Calculated properties

crystal; system; theory; remark; isotropic ⁶⁷Zn hyperfine coupling [MHz]; principal ⁶⁷Zn hyperfine value (smallest in size) [MHz]; principal ⁶⁷Zn hyperfine value (middle in size) [MHz]; principal ⁶⁷Zn hyperfine value (largest in size) [MHz]
amorphous In-Ga-Zn oxide (In:Ga:Zn = 1:3:2); "Zn atom (neighbours O at 1.93, 1.99, 2.06, 2.11 and 2.14 Å; nearest metal Ga at 2.81 Å; 4.71 Å from the defect) at an O vacancy (charge +1; the missing O was bonded to 2 Ga and 1 Zn; nearest metals Ga at 1.6 Å, Zn at 1.9 Å, Ga at 2.5 Å, Ga at 3.0 Å and In at 3.5 Å)"; HSE06 on r2SCAN geometries; "not checked against measurements; a learned potential made the glass; it may ionize in a larger cell; the isotropic part lacks core polarization; this form is never the stable one in HSE06"; 22.3; 21.7; 21.9; 23.4
amorphous gallium zinc oxide with an atomic Ga:Zn ratio of 1:5; "Zn atom (neighbours O at 1.94, 1.94 and 2.02 Å; nearest metal Zn at 2.72 Å; 1.81 Å from the defect) with the most spin in its sphere at an O vacancy (charge +1; the missing O was bonded to 4 Zn; nearest metals Zn at 1.8 Å, Zn at 2.0 Å, Zn at 2.2 Å, Zn at 2.7 Å and Zn at 3.6 Å)"; r2SCAN; "not checked against measurements; a learned potential made the glass; the isotropic part lacks core polarization; this form is never the stable one in HSE06"; 211; 199; 203; 230